crystal & case & functional & remark & result \\
\hline
zinc-blende GeSi & - & DFT (PBEsol) & doubtful & mixing energy relative to Ge and Si in the Fd-3m structure 25.28 meV per atom \\
molybdomenite (lead selenite) & (001) surface plane, 6.4 Å film & DFT (PBE) & - & valence band maximum below the vacuum level 5.98 eV \\